Calculated properties

| compound | system | theory | remark | solute binding energy relative to a substitutional site in bulk NiSi2, negative if bound [eV] |
|---|---|---|---|---|
| S substituting for Si at the metastable form of the coincidence interface of Si-terminated NiSi2(111) with N-terminated TiN(111) | Si replaced by a solute atom 1.1 Å from the interface, coverage one solute per 0.88 nm², 7 and 12 surface cells matched, relative rotation 10.9°, TiN strained -2.8% and -2.8% | DFT-r2SCAN | not checked against measurements; an idealized interface, with no sites tried inside the TiN; the clean interface may be only metastable | -0.63 |
| C in place of Si at the Σ = 5 (210) symmetric tilt grain boundary (tilt axis [001]) in fluorite NiSi2 | Si-site substitution at the loosest site, GB area per solute 1.30 nm² | DFT-r2SCAN | not checked against measurements | -1.95 |